{"compound": "A15 V₃Pt", "method": "HSE06", "density of states within about 0.4 eV of the Fermi level [states/eV per atom]": 0.737}
{"compound": "RbNiInCl₆", "space_group": "P312, no. 149", "method": "LDA", "remark": "doubtful", "hole mass (harmonic mean over directions) [m_e]": 9.193}
{"compound": "SrCuO2", "system": "(100) film, about 9 Å thick, with Co for the outermost Cu", "method": "optB88-vdW", "magnetic moment [μB/atom]": 0.17}
{"compound": "In₄GaP₅", "space_group": "I4̄m2, no. 119", "system": "(100) face, 4.1 Å thin film", "method": "r2SCAN+D3(BJ)", "electron affinity [eV]": 3.78}
{"compound": "Ba₂CaCu₂ZnO₆", "space_group": "P4/mmm, no. 123", "system": "neutral O vacancy (V_O) (5-fold site), relative to the pure elements, supercell of 48 atoms", "method": "PBEsol", "formation energy [eV]": 3.51}
{"compound": "Al6As5Sb", "space_group": "C222", "system": "neutral As-on-Al antisite (next to 3 As and 1 Sb), 24-atom cell", "method": "r2SCAN", "computed gap between filled and empty levels [eV]": 0.000}
{"compound": "Sr2Au4InSi3", "space_group": "P-4m2", "system": "neutral Si vacancy (4-fold site), 30-atom cell", "method": "r2SCAN", "mean outward shift of the defect site's first shell of neighbours [Å]": 0.230, "largest shift of a host atom [Å]": 0.260}
{"compound": "Zr₂TaRh", "space_group": "P4/mmm, no. 123", "system": "(110) face, 9.3 Å thin film", "method": "LDA", "work function [eV]": 4.17}